crystal & space group & case & functional & remark & result \\
\hline
SrNdCuS3 & Pnma & (001) surface, ending in Sr over S, from the bulk band edges & DFT-r2SCAN & 4f levels left out & ionization energy 3.11 eV \\
trigonal Al$_2$GdSi$_2$ & P$\bar{3}$m1, #164 & (10$\bar{1}$0) surface plane, AlSi termination above AlSi and, on the other side, Gd termination above AlSi & DFT-r2SCAN & - & mean surface energy γ 1.16 J m⁻²; directionally averaged mean tensile surface stress f 0.5 N/m \\
LiLaBi2 & P4/nmm & (001) surface, ending in half a plane of Bi over La & r²SCAN+rVV10 & - & surface energy γ 0.95 J m⁻² \\
rhombohedral indium gallium zinc oxide (ZnInGaO$_4$) & R3m, #160 & vacant In site (VIn) & r²SCAN with HSE06 band edges & - & no. of unpaired electrons for defect charge +3 0.00; no. of unpaired electrons for defect charge +2 1; no. of unpaired electrons for defect charge +1 2; no. of unpaired electrons for defect charge -1 0.00; no. of unpaired electrons for defect charge -2 1; no. of unpaired electrons for defect charge -3 0.00 \\
monoclinic barium orthotitanate & - & Ti self-interstitial ($\mathrm{Ti_{i}}$) & DFT-HSE06 & - & (4+/3+) defect level above the top of the valence band 2.26 eV; (4+/3+) defect level below the bottom of the conduction band 3.51 eV; (3+/2+) defect level above the top of the valence band 3.62 eV; (3+/2+) defect level below the bottom of the conduction band 2.15 eV; (2+/+) defect level above the top of the valence band 4.38 eV; (2+/+) defect level below the bottom of the conduction band 1.38 eV \\
cubic STO & - & Ni-on-Ti substitution (NiTi) & DFT-HSE06 & further charges may be stable; The perfect crystal gains by a distortion that a defect or a carrier set off in another calculation, so it is probably unstable at 0 K, and these numbers are for the undistorted form & (0/−) defect level above the top of the valence band 0.88 eV; (0/−) defect level below the bottom of the conduction band 2.46 eV; (−/2−) defect level above the top of the valence band 0.89 eV; (−/2−) defect level below the bottom of the conduction band 2.44 eV \\
Mg3HgSe4 & P-43m & (110) surface, ending in MgHgSe2 over Mg2Se2, from the bulk band edges & r²SCAN+rVV10 & - & ionization energy 6.49 eV \\
In4Se3S2 & C2/m & (101) surface, ending in In4Se3S2 over In4Se3S2 & r²SCAN+rVV10 & - & surface energy γ 0.40 J m⁻² \\
C2H7N4NaO2 & Pnma & (010) surface, ending in 2 H over O and H & r²SCAN+rVV10 & - & surface energy γ 0.29 J m⁻² \\
orthorhombic HgMg$_2$S$_3$ & Fdd2, #43 & vacant S site (VS), Wyckoff position 16b at (0.01, 0.08, 0.88) & DD-RSH-CAM & - & (2+/0) defect level above the top of the valence band 2.03 eV; (2+/0) defect level below the bottom of the conduction band 1.46 eV; (0/2−) defect level above the top of the valence band 3.24 eV; (0/2−) defect level below the bottom of the conduction band 0.24 eV \\
monoclinic Zn$_3$Se$_2$S & Cc, #9 & (1 3 $\bar{3}$) surface plane, Zn$_3$Se$_2$S termination above Zn$_3$Se$_2$S & DFT-r2SCAN & - & mean surface energy γ 0.46 J m⁻²; directionally averaged mean tensile surface stress f 0.3 N/m \\
tetragonal WCuBa$_2$O$_6$ & I4/mmm, #139 & (1 1 2) surface plane, a half layer of O termination above O, from the bulk band edges & DFT-HSE06 & - & ionization energy 7.06 eV \\
ZrSiO4 & I41/amd & Si vacancy & DFT-HSE06 & v_Si(0) can rearrange into a lower defect; the host may rearrange around v_Si(0); v_Si can rearrange into a lower defect & spin magnetic moment in the 0 charge state 2 μ_B \\
tetragonal ZnCu$_2$Ni & P4/mmm, #123 & (1 1 1) surface plane, ZnCu2Ni termination above ZnCu2Ni & DFT-r2SCAN & - & Δz of surface Ni (positive away from the slab center) -0.12 Å; Δz of surface Cu (positive away from the slab center) -0.02 Å; Δz of surface Zn (positive away from the slab center) 0.08 Å \\
orthorhombic Sc$_2$La$_2$O$_5$ & Imma, #74 & (1 1 0) surface plane, LaO termination above O and, on the other side, ScO termination above LaO & DFT-r2SCAN & - & mean surface energy γ 1.29 J m⁻²; directionally averaged mean tensile surface stress f 0.5 N/m \\
w-aluminum nitride & - & Y-on-Al substitution (YAl) & DFT-r2SCAN & at or just beyond a band edge in HSE06 & (0/−) defect level above the top of the valence band 5.24 eV \\
Ag3AsS4 & Pmn21 & interstitial H, in the growth that favours it most & r²SCAN with HSE06 band edges & - & formation energy at the VBM for charge state +1 0.30 eV; formation energy at the VBM for charge state 0 1.56 eV; formation energy at the VBM for charge state -1 2.23 eV \\
tetragonal Rb$_2$SeI$_2$Cl$_4$ & I4/m, #87 & interstitial H ($\mathrm{H_{i}}$), defect formation energy minimized over growth conditions & r²SCAN+rVV10 with HSE06 band edges & - & formation energy (E$_F$ = E$_g$/2) 1.01 eV \\
hexagonal Mo$_3$Mg$_2$O$_8$ & P6$_3$mc, #186 & (10$\bar{1}$0) surface plane, a half layer of O termination above O & r²SCAN+U & - & occupied surface-state energy relative to the VBM 1.58 eV; unoccupied surface-state depth (E$_c$ − E$_{ss}$) 0.42 eV; azimuthally averaged tensile surface stress 1.0 N/m \\
monoclinic Y$_5$La$_{11}$O$_{24}$ & C2, #5 & - & DFT-r2SCAN & - & V/N 17.3 Å³/atom \\
TiPtSi & Pnma & (210) surface, ending in Si over Ti & DFT-r2SCAN & - & vacuum work function 4.63 eV \\
monoclinic Be$_2$Ge$_2$As$_3$P & C2, #5 & Al-on-Ge substitution (AlGe), defect formation energy minimized over growth conditions & r²SCAN with HSE06 band edges & - & formation energy (E$_F$ = E$_g$/2) 0.04 eV \\
orthorhombic GaInBa$_2$O$_5$ & Imma, #74 & vacant In site (VIn) & r²SCAN with HSE06 band edges & - & free-to-bound emission linewidth at 300 K (electron capture in charge state -2) 0.56 eV \\
tetragonal CaBa$_2$O$_2$F$_2$ & I4/mmm, #139 & (1 0 1) surface plane, CaO termination above F, from the bulk band edges & DFT-HSE06 & - & CBM depth below vacuum 0.27 eV \\